[Ga(C6H5O2)(H2O)4]2+ cation in aqueous media, octahedral, singlet, ligand bound by 1 phenolic O and 1 phenolic OH, protonated at coordinated phenolic O; ligand, in any protonation state: catecholate by B3LYP-D4/C-PCM with no outer waters → bond length from Ga to the ligand's phenolic O 1.881 Å, bond length from Ga to the ligand's phenolic OH 2.073 Å, distance from Ga to the nearest coordinated water oxygen 2.001 Å, largest Ga–Ow bond distance 2.028 Å
the transition state of the gas-phase reaction Al(CH3CH(CH3)O)(CH3)2 + Si(OH)3(Si(OH)3) → Al(Si(OH)3)(CH3)2 + Si(OH)3(OCH(CH3)2), singlet path, step 1 of 2; second reactant: a molecular model of an oxygen vacancy, which is an Si-Si bond; surface modeled: silica by ωB97X-D3(BJ) (remark: another of the model's groups binds in the highest saddle, which may lie too low) → imaginary-mode wavenumber (magnitude) 154 cm^-1, aluminum–oxygen interatomic distance for the additional bond joining the reactants 1.84 Å, Mayer bond order of the extra aluminum–oxygen bond connecting the two reactant fragments 0.74, Hirshfeld charge of the first reactant fragment 0.13 e
a-InGaZnO4 (cooling rate 3 K/ps), Zn atom (neighbours O at 1.91, 1.94, 2.07 and 2.11 Å; nearest metal Zn at 2.84 Å; 5.12 Å from the defect) at an O vacancy holding two H (charge +1; as H2; the missing O was bonded to 1 In, 1 Ga and 1 Zn; nearest metals In at 2.1 Å, Zn at 2.4 Å, Zn at 2.9 Å, Ga at 3.0 Å and Ga at 3.2 Å) by DFT (r2SCAN) (remark: not checked against measurements; a learned potential made the glass; it may ionize in a larger cell; the isotropic part lacks core polarization; this form is never the stable one in HSE06) → isotropic value of the ⁶⁷Zn hyperfine A tensor 44.3 MHz, ⁶⁷Zn hyperfine principal value (smallest in magnitude) 43.6 MHz, ⁶⁷Zn hyperfine principal value (intermediate in magnitude) 43.7 MHz, principal ⁶⁷Zn hyperfine coupling constant of largest magnitude 45.7 MHz
aqueous conversion of [Co(C2H4O7P2)(H2O)3]⁻ (octahedral, quintet, ligand bound by 1 alcohol O and 2 phosphoryl O, protonated at phosphoryl O) to [Co(C2H4O7P2)(H2O)4]⁻ (octahedral, singlet, ligand bound by 1 alcohol O and 1 phosphoryl O, protonated at phosphoryl O), balanced by liquid water; ligand, in any protonation state: 1-hydroxyethane-1,1-diphosphonate by PBE0-D3(BJ)/SMD//B3LYP-D4 with no outer waters (remark: not checked against measurements; a ligand is largely a radical, so the oxidation state is only formal) → Gibbs energy change under standard-state conditions at 25 °C 57.3 kJ mol⁻¹
clean Ru(0001), reaction AlMe3 → AlMe2* + Me* (AlMe3 = trimethylaluminium) at a full inhibitor layer of acetic acid (bound by AcOH → C2H3O2* + ½ H2; 7.6 per nm²), less one molecule per cell,, 1.57 nm² supercell by r2SCAN+rVV10 (remark: not checked against measurements; the top may be a constrained point on the way into the layer) → ΔE‡ relative to the separated reactants -0.54 eV
CH4/IrSi(011), Si-terminated, axes b < a < c by RPBE//rev-vdW-DF2 (remark: the same calculation in rev-vdW-DF2 missed its lab check) → E_ads (negative if bound) 0.09 eV
otherwise clean Si(001)-2×1, reaction CH3* → CH2* + H* (decomposition of an adsorbed fragment; the group's H moves to a surface Si atom that is two bonds from its site, and its C atom bonds to a surface Si atom that is bonded to its site) at the two atoms of one dimer (Si-CH3 and Si-H), 2.36 nm² cell by transition-state theory on HSE06-D3(BJ)//r2SCAN+rVV10 (remark: r2SCAN+rVV10 missed its lab check on barriers; a bare dimer is flat rather than buckled in some state; a state with two lone dangling bonds may have a lower, spin-polarized form) → log10(k/s⁻¹) at 400 °C -2.5, log10(k/s⁻¹) at 600 °C 1.0, log10(k/s⁻¹) at 800 °C 3.3, log10(k/s⁻¹) at 1000 °C 4.8
isolated Cd⁰–Pt⁰ atom pair, zero of energy at infinitely separated atoms, lowest electronic state obtained by scalar-relativistic r2SCAN (remark: not checked against measurements) → two-body interaction energy at 0.9 Å separation 463.8 eV, two-body interaction energy at 1 Å separation 293.3 eV
layer of atomic H on the Al-terminated Al3Ta(110) surface, θ_H = 10.0 atoms/nm² by rev-vdW-DF2 (remark: this method missed its lab check on pure metals) → mean adsorption energy per H atom (H taken from gaseous ½ H2, negative if exothermic) -0.13 eV
isolated Mn⁰–Mo⁰ atom pair, head-on impact, CM-frame energies, lowest electronic state obtained by scalar-relativistic Hartree-Fock (remark: not checked against measurements) → internuclear separation at closest approach for E = 3 eV 2.058 Å, internuclear separation at closest approach for E = 10 eV 1.637 Å, internuclear separation at closest approach for E = 30 eV 1.288 Å, internuclear separation at closest approach for E = 100 eV 1.008 Å, internuclear separation at closest approach for E = 300 eV 0.798 Å, internuclear separation at closest approach for E = 1000 eV 0.595 Å
one Ar atom on free-standing monolayer h-BN with a six-atom hole (one ring) whose 6 rim atoms each carry one H, activated complex for permeation by HSE06-D3(BJ) on r2SCAN+rVV10 geometries → computed E_gap(Γ) for a sheet supercell of 72 atoms 5.64 eV
gas-phase reaction WF6 + Si(OH)(CH3)(OSiH3)2 → W(OSi(CH3)(OSiH3)2)F5 + HF, second reactant: a molecular model of a silanol beside a methyl; surface modeled: a low-k organosilicate by r2SCAN-D4//ωB97X-D3(BJ) (remark: not checked against measurements) → enthalpy of reaction at 298 K -13.2 kJ mol⁻¹
Ga-Zn-O in the amorphous phase (Ga:Zn at. ratio 1:1), Ga atom (bonded to 4 O; 2.50 Å from the defect) at interstitial H (charge +1; as a hydroxyl; nearest metals Ga at 2.4 Å, Ga at 2.5 Å, Ga at 2.5 Å, Zn at 2.6 Å and Zn at 2.7 Å) by HSE06 on r2SCAN geometries (remark: such values missed their lab check; a learned potential made the glass; the sign means little, as η is near 1) → C_Q(⁷¹Ga) 13.0 MHz
the reaction SiH2N(CH3)2* → N(CH3)2* + SiH2* on Mo(321) by harmonic transition-state theory on rev-vdW-DF2 (remark: this method missed its lab check on barriers) → log10 of the forward rate coefficient in s⁻¹ at 200 °C 10.0, log10 of the forward rate coefficient in s⁻¹ at 300 °C 10.6, log10 of the forward rate coefficient in s⁻¹ at 400 °C 11.1, log₁₀(k_−1/s⁻¹), reverse step, per site with θ = 1 for each reacting adsorbate, T = 300 °C 2.9
Ir at an W site in a-W50Si20N30, averaged over sites by DFT (r2SCAN) (remark: not checked against measurements; a learned potential made the glass; the glass settled further at some sites) → E_sub with μ_Ir and μ_W set to the bulk elements 0.55 eV
OH-terminated amorphous SiO2 (4.1 OH nm⁻²), HfCl4 adsorbed on a full inhibitor layer of butylphosphonic acid (bound by BuPO3H2 + OH* → PC4H10O3* + H2O; 3.4 per nm²), 1.45 nm² supercell by transition-state theory on HSE06-D3(BJ)//r2SCAN+rVV10 (remark: not checked against measurements; one patch of a glass that a learned potential made; the slab has a lower form; with estimated vibrations) → Arrhenius activation energy for molecular desorption (250 °C) 1.96 eV, common logarithm of k_des in s⁻¹ for the molecularly adsorbed species leaving intact at 150 °C -6.2, common logarithm of k_des in s⁻¹ for the molecularly adsorbed species leaving intact at 250 °C -1.7, common logarithm of k_des in s⁻¹ for the molecularly adsorbed species leaving intact at 350 °C 1.3